Calculated properties

Calculations on TiZrTaSe<sub>6</sub> (R3, #146) with r2SCAN+D3(BJ) yield an E<sub>form</sub> of -1.2 eV per atom.
With PBEsol, we obtain for Ru<sub>2</sub>Ni<sub>3</sub>Cu<sub>2</sub> (R-3m, #166) an E<sub>form</sub> of 0.1 eV per atom.
Calculations on ordered Bi<sub>2</sub>Sn<sub>0.5</sub>Si<sub>0.5</sub>O<sub>5</sub> (Cm, #8) with r²SCAN yield an E<sub>form</sub> of -1.7 eV per atom.
With r2SCAN+D3(BJ), we obtain for Mo<sub>2</sub>WZrS<sub>6</sub>Te<sub>2</sub> (Cm, #8) an E<sub>form</sub> of -0.9 eV per atom.
Calculations on Ti<sub>2</sub>MoCoIr<sub>2</sub>Si<sub>3</sub> (Amm2, #38) with PBEsol yield an E<sub>form</sub> of -0.8 eV per atom.
With r²SCAN, we obtain for TaMo<sub>2</sub>CN<sub>2</sub> (P-6m2, #187) an E<sub>form</sub> of -0.7 eV per atom.
With HSE06, we obtain for K<sub>2</sub>NaGaH<sub>6</sub> (Fm-3m, #225) an E<sub>form</sub> of -0.2 eV per atom.
Calculations on LaPtGa<sub>3</sub> (I4mm, #107) with BEEF-vdW (remark: doubtful: it includes the strain energy of another functional's geometry) yield an E<sub>form</sub> of -0.8 eV per atom.